Calculations on ruthenium iridium oxide (Ru7IrO16) [Immm, orthorhombic] with r2SCAN yield a compression modulus of 264 GPa.
With r2SCAN+U, we obtain for Ga2Ge2La8Mg4O23 [P1, triclinic] a ρ of 6.49 g/cc and a formation energy ΔEcp relative to the most competing phases of 44 meV/atom.
With HSE06, we obtain for As32B32Ni [P-43m, cubic] a calculated band gap of 1.73 eV.
Calculations on an As16EuGa14Si(112) slab [I-42m, tetragonal] with r2SCAN yield a surface energy of 0.74 J m-2.
With r2SCAN, we obtain for an intermetallic Ti3Cr2Tc2(10-17) slab [R-3m, rhombohedral] a surface energy of 2.47 J m-2.
Calculations on intermetallic Y3Pd6Al2 [Im-3m, cubic] with r2SCAN yield a ΔHf of -0.92 eV atom⁻¹.
Calculations on a BNTa2(010) slab [Cmcm, orthorhombic] with RPBE yield a DFT-RPBE CO adsorption energy of -0.97 eV.
With r2SCAN, we obtain for AlO20Ti5WZr3 [P-1, triclinic] a ρ of 5.50 g/cc, a formation energy ΔEcp relative to the most competing phases of 21 meV/atom and a cohesive energy of 6.94 eV atom⁻¹.
Calculations on magnesium aluminum selenide (MgAl2Se4) [R-3m, rhombohedral] with HSE06+D3 yield a ΔHf of -1.10 eV atom⁻¹.
With DD-r2SCANH with spin-orbit coupling, we obtain for In2MgS2Se2 [Imma, orthorhombic] a calculated band gap of 1.43 eV.
Calculations on yttrium tantalate [I41/amd, tetragonal] with HSE06 yield a calculated band gap of 6.05 eV. Measurements on YTaO4 (phase not stated) find an optical gap of 5.0 eV (luminescence excitation spectrum).
With r2SCAN, we obtain for NiAl3Si2O10 [P-1] an atomic volume of 9.3 A^3/atom.